Simulation summary

ZrAgGa [Amm2] by MS-B86bl -> formation energy -0.43 eV per atom
W2Nb2Te5Se3 [Pm] by rVV10 -> formation energy -0.32 eV per atom
intermetallic TiPtCu2 [Cmcm] by AM05 (remark: doubtful: it includes the strain energy of another functional's geometry) -> formation energy -0.40 eV per atom
calcium magnesium telluride (CaMgTe2) [Cmcm] by DFT-PBEsol -> formation energy -1.16 eV per atom
scandium gold antimonide (ScAu2Sb) [P4/mmm] by DFT-PBEsol -> formation energy -0.55 eV per atom
intermetallic Co2AgAl3 [P4/mmm] by DFT-PBEsol -> formation energy -0.44 eV per atom
Na2AgAsO4 [I-4] by DFT (r2SCAN) -> formation energy -1.46 eV per atom
intermetallic VWRh6 [P4/mmm] by DFT (LDA) -> formation energy -0.34 eV per atom
intermetallic Ba2LiCu [P4/mmm] by DFT-PBEsol -> formation energy 0.06 eV per atom
Ti4VIr3 [I4/mmm] by DFT (LDA) (remark: doubtful: it includes the strain energy of another functional's geometry) -> formation energy -0.79 eV per atom
manganese gold germanide (Mn2AuGe) [P4/mmm] by DFT-PBEsol -> formation energy 0.05 eV per atom
intermetallic Y2RhAuAl4 [Amm2] by PET-OMAD-S (machine-learned potential) -> formation energy -0.78 eV per atom
TiCoCuAl [Pmmm] by DFT (r2SCAN) -> formation energy -0.29 eV per atom
RbScC2S6 [R-3] by DFT (LDA) (remark: doubtful: it includes the strain energy of another functional's geometry) -> formation energy -0.50 eV per atom
L11 PtPd by SOGGA -> formation energy -0.04 eV per atom
Ag3VSSe3 [R3m] by DFT (r2SCAN) -> formation energy -0.42 eV per atom
yttrium cadmium niobium oxide (YCd2NbO6) [R3] by SevenNet-l3i5+D3(BJ) (machine-learned potential) -> formation energy -2.25 eV per atom
ZrTiTa4Mo6 [C2/m] by PET-OMat-S (machine-learned potential) -> formation energy -0.11 eV per atom
WZr3Si3Ge [Pm] by DFT-PBEsol -> formation energy -0.67 eV per atom
Ga2Se3 [C2/m] by r²SCAN+D3(BJ) -> formation energy -0.61 eV per atom [lab value: Ga2Se3 (cubic, F-43m): formation enthalpy = -408.8 kJ/mol, or -0.8474 eV/atom (298 K)]
intermetallic Sc6Ni2PdZn3 [Cmmm] by BEEF-vdW -> formation energy -0.50 eV per atom
niobium gold carbide (Nb2AuC) [R3m] by hybrid DFT (HSE06) -> formation energy -0.48 eV per atom
scandium tin telluride (Sc3SnTe2) [Immm] by rev-vdW-DF2 -> formation energy -1.08 eV per atom
ordered In0.5Al0.5Si [P4/mmm] by DFT-PBEsol -> formation energy 0.27 eV per atom
magnesium beryllium selenide (MgBeSe2) [I-42d] by rSCAN (remark: doubtful: it includes the strain energy of another functional's geometry) -> formation energy -1.17 eV per atom
Ti2ZrNi [P4/mmm] by DFT (r2SCAN) -> formation energy -0.15 eV per atom
barium strontium cadmium sulfide (Ba2SrCdS4) [P2/m] by MS-B86bl -> formation energy -1.67 eV per atom
GaBrI2 [P-1] by DFT (LDA) -> formation energy -1.00 eV per atom
BeZnGe2P2As2 [P1] by hybrid DFT (HSE06) -> formation energy -0.27 eV per atom
MgZnTe2 [P-4m2] by DFT-PBEsol -> formation energy -0.60 eV per atom
Mg2CdHgZnSe5 [Cm] by DFT (LDA) -> formation energy -0.74 eV per atom
intermetallic ReIr3 [P63/mmc] by optB86b-vdW -> formation energy -0.13 eV per atom